[DFT (PBE)] titanium dioxide-II, +1.6% uniaxial strain along [001]: lowest optical phonon at the zone centre (negative if imaginary) = 125.2 cm⁻¹
[DFT-LDA] ZrS2 (zirconium disulfide), isolated sheet: lowest optical phonon at the zone centre (negative if imaginary) = 161.4 cm⁻¹
[MACE-MPA-0 (machine-learned potential)] Ni2LaCaO6 in No. 225: lowest optical phonon at the zone centre (negative if imaginary) = -189.6 cm⁻¹
[Stillinger-Weber (force field)] Hg6S3SeTe2 in P3m1: lowest optical phonon at the zone centre (negative if imaginary) = 21.08 cm⁻¹
[DFT (PBEsol)] defect chalcopyrite cadmium indium telluride in No. 82, +1.6% uniaxial strain along [001]: lowest optical phonon at the zone centre (negative if imaginary) = 45.07 cm⁻¹
[MACE-MPA-0 (machine-learned potential)] TaSbS5 in No. 107: lowest optical phonon at the zone centre (negative if imaginary) = -75.07 cm⁻¹
[MACE-MPA-0 (machine-learned potential)] Ta7ZrSi8 in No. 47: lowest optical phonon at the zone centre (negative if imaginary) = -76.97 cm⁻¹
[DFT (PBEsol)] wurtzite ZnO in P63mc, +1% uniaxial strain along [11-20], other dimensions held: lowest optical phonon at the zone centre (negative if imaginary) = 95.62 cm⁻¹
[PET-OMat-S (machine-learned potential)] Al3AsSb2 in No. 44, +2.4% biaxial strain in the (001) plane: lowest optical phonon at the zone centre (negative if imaginary) = 67.72 cm⁻¹
[DFT (PBEsol)] Ga3Nb in No. 139, at 5 GPa: lowest optical phonon at the zone centre (negative if imaginary) = 96.48 cm⁻¹
[DFT (PBE)] Al6Sb5Bi in P-4m2: lowest optical phonon at the zone centre (negative if imaginary) = 38.56 cm⁻¹
[MACE-MPA-0 (machine-learned potential)] Mn8CN in No. 225: lowest optical phonon at the zone centre (negative if imaginary) = 46.00 cm⁻¹
[EAM (force field)] W15Co in Pm-3m: lowest optical phonon at the zone centre (negative if imaginary) = 118.2 cm⁻¹
[SevenNet-l3i5 (machine-learned potential)] TiTaBa2O6 in No. 225: lowest optical phonon at the zone centre (negative if imaginary) = 110.1 cm⁻¹
[PET-OMat-S (machine-learned potential)] BaCo2CO in Fmmm: lowest optical phonon at the zone centre (negative if imaginary) = -32.28 cm⁻¹
[r2SCAN+D3(BJ)] t-tellurium: lowest optical phonon at the zone centre (negative if imaginary) = 88.13 cm⁻¹
[DFT (PBEsol)] ordered Hf0.5Zr0.5O2 in No. 115, +2.4% biaxial strain in the (001) plane (remark: doubtful): lowest optical phonon at the zone centre (negative if imaginary) = -35.38 cm⁻¹
[CHGNet 0.3.0 (machine-learned potential)] ordered Sn0.5Si0.5O2 in No. 65, +1.8% shear strain between [100] and [001]: lowest optical phonon at the zone centre (negative if imaginary) = 117.1 cm⁻¹
[MACE-MPA-0 (machine-learned potential)] SrRuO2S in P4/mmm: lowest optical phonon at the zone centre (negative if imaginary) = -179.9 cm⁻¹
[r2SCAN meta-GGA] GaN (gallium nitride), +2.4% biaxial strain in the (11-20) plane: lowest optical phonon at the zone centre (negative if imaginary) = 141.3 cm⁻¹, mean electronic relative permittivity = 5.623, long-wavelength refractive index (mean over directions) = 2.371 [experiment: unstrained GaN (hexagonal, P63mc): electronic permittivity 5.35 (298 K); unstrained GaN (wurtzite, P63mc): refractive index 2.29 (at 1240 nm)]
[EAM (force field)] CuNiCo in No. 107: lowest optical phonon at the zone centre (negative if imaginary) = 165.8 cm⁻¹
[DFT-LDA] ordered Al0.5Ga0.5P in No. 115: lowest optical phonon at the zone centre (negative if imaginary) = 116.8 cm⁻¹
[WC] Heusler AlRu2Ta, at 15 GPa: lowest optical phonon at the zone centre (negative if imaginary) = 195.3 cm⁻¹
[PET-OMat-S (machine-learned potential)] In2TeSe, sheet, -1% biaxial strain in its plane: lowest optical phonon at the zone centre (negative if imaginary) = 30.81 cm⁻¹